Simulation summary

monoclinic Au$_{2}$Ga$_{2}$SSe$_{3}$ [C2, No. 5] by r²SCAN -> √⟨u_a²⟩ of Se at 298 K 0.126 Å, r.m.s. amplitude of vibration of selenium parallel to the b axis at 298 K 0.107 Å, Se c-axis RMS displacement at 298 K 0.122 Å, √⟨u_a²⟩ of S at 298 K 0.106 Å, r.m.s. amplitude of vibration of sulfur parallel to the b axis at 298 K 0.109 Å, S c-axis RMS displacement at 298 K 0.133 Å
tetragonal Ag$_{2}$BaF$_{8}$ [I$\bar{4}$, No. 82] by r²SCAN -> Ag c-axis RMS displacement at 298 K 0.142 Å, rms vibrational amplitude of silver in a direction perpendicular to c at 298 K 0.146 Å, Ba c-axis RMS displacement at 298 K 0.144 Å, rms vibrational amplitude of barium in a direction perpendicular to c at 298 K 0.134 Å, F c-axis RMS displacement at 298 K 0.201 Å, rms vibrational amplitude of fluorine in a direction perpendicular to c at 298 K 0.182 Å
orthorhombic Au$_{2}$BaGeS$_{4}$ [I222, No. 23] by r2SCAN+rVV10 -> √⟨u_a²⟩ of Ge at 298 K 0.097 Å, r.m.s. amplitude of vibration of germanium parallel to the b axis at 298 K 0.113 Å, Ge c-axis RMS displacement at 298 K 0.132 Å, √⟨u_a²⟩ of S at 298 K 0.125 Å, r.m.s. amplitude of vibration of sulfur parallel to the b axis at 298 K 0.126 Å, S c-axis RMS displacement at 298 K 0.142 Å
BaAu2SnSe3S [P1] by r2SCAN+rVV10 -> √⟨u_a²⟩ of S at 298 K 0.147 Å, r.m.s. amplitude of vibration of sulfur parallel to the b axis at 298 K 0.124 Å, S c-axis RMS displacement at 298 K 0.156 Å
monoclinic Cu$_{2}$Se$_{2}$SiTe$_{2}$Zn [C2, No. 5] by r²SCAN -> √⟨u_a²⟩ of Cu at 298 K 0.126 Å, r.m.s. amplitude of vibration of copper parallel to the b axis at 298 K 0.126 Å, Cu c-axis RMS displacement at 298 K 0.124 Å, √⟨u_a²⟩ of Zn at 298 K 0.118 Å, r.m.s. amplitude of vibration of zinc parallel to the b axis at 298 K 0.116 Å, Zn c-axis RMS displacement at 298 K 0.116 Å
monoclinic CdCu$_{2}$S$_{3}$SeSi [Cm, No. 8] by r²SCAN -> √⟨u_a²⟩ of S at 298 K 0.096 Å, r.m.s. amplitude of vibration of sulfur parallel to the b axis at 298 K 0.096 Å, S c-axis RMS displacement at 298 K 0.093 Å
Cr2WF8 [P-1] by r2SCAN+U -> √⟨u_a²⟩ of Cr at 298 K 0.078 Å, r.m.s. amplitude of vibration of chromium parallel to the b axis at 298 K 0.117 Å, Cr c-axis RMS displacement at 298 K 0.099 Å, √⟨u_a²⟩ of W at 298 K 0.089 Å, r.m.s. amplitude of vibration of tungsten parallel to the b axis at 298 K 0.098 Å, W c-axis RMS displacement at 298 K 0.088 Å
MgMnP2O7 [C2] by r2SCAN+U -> √⟨u_a²⟩ of Mg at 298 K 0.081 Å, r.m.s. amplitude of vibration of magnesium parallel to the b axis at 298 K 0.072 Å, Mg c-axis RMS displacement at 298 K 0.080 Å, √⟨u_a²⟩ of Mn at 298 K 0.111 Å, r.m.s. amplitude of vibration of manganese parallel to the b axis at 298 K 0.072 Å, Mn c-axis RMS displacement at 298 K 0.117 Å
Bi2MgMnO6 [R3] by r2SCAN+U -> Bi c-axis RMS displacement at 298 K 0.071 Å, rms vibrational amplitude of bismuth in a direction perpendicular to c at 298 K 0.082 Å, Mg c-axis RMS displacement at 298 K 0.073 Å, rms vibrational amplitude of magnesium in a direction perpendicular to c at 298 K 0.073 Å, Mn c-axis RMS displacement at 298 K 0.060 Å, rms vibrational amplitude of manganese in a direction perpendicular to c at 298 K 0.059 Å
Cd2Si2AsP3 [C2] by r²SCAN -> √⟨u_a²⟩ of As at 298 K 0.099 Å, r.m.s. amplitude of vibration of arsenic parallel to the b axis at 298 K 0.085 Å, As c-axis RMS displacement at 298 K 0.087 Å, √⟨u_a²⟩ of P at 298 K 0.087 Å, r.m.s. amplitude of vibration of phosphorus parallel to the b axis at 298 K 0.086 Å, P c-axis RMS displacement at 298 K 0.085 Å
GeSi2As4 [I-42m] by r²SCAN -> Ge c-axis RMS displacement at 298 K 0.084 Å, rms vibrational amplitude of germanium in a direction perpendicular to c at 298 K 0.095 Å, Si c-axis RMS displacement at 298 K 0.092 Å, rms vibrational amplitude of silicon in a direction perpendicular to c at 298 K 0.087 Å, As c-axis RMS displacement at 298 K 0.090 Å, rms vibrational amplitude of arsenic in a direction perpendicular to c at 298 K 0.091 Å
CdSe [P63mc] by r2SCAN+rVV10 -> Cd c-axis RMS displacement at 298 K 0.159 Å, rms vibrational amplitude of cadmium in a direction perpendicular to c at 298 K 0.151 Å, Se c-axis RMS displacement at 298 K 0.139 Å, rms vibrational amplitude of selenium in a direction perpendicular to c at 298 K 0.135 Å